DFT results

BaSrSnTiO6 (space group F-43m) / rigid-ion Morse (force field) (remark: doubtful: the cell and its end members may not have kept one structure) / ΔH_mix relative to Ba2SnTiO6 (Fm-3m) and Sr2SnTiO6 (Fm-3m) 4.221 meV atom⁻¹